{"compound": "bare TiN(100)", "system": "Mo(CO)6 adsorbed on a full inhibitor layer of (dimethylamino)dimethyl(octyl)silane (bound by SiMe2(nOct)(NMe2) → SiC12H28N* + ½ H2; 1.1 per nm²), 1.78 nm² cell", "method": "r²SCAN+rVV10", "shortest distance from the molecule's O to the surface's Ti [Å]": 2.15, "shortest distance from the molecule's C to the surface's Ti [Å]": 2.16, "height of the precursor's Mo above the undisturbed layer's top heavy atom [Å]": -1.4, "net Bader charge of the adsorbed molecule [e]": -1.36}